First-principles data

Y3IrRhPtZn3 [#143], palladium atom occupying a rhodium lattice site, site fraction 1/6; r²SCAN; density of states within about 0.4 eV of the Fermi level 0.530 states/eV per atom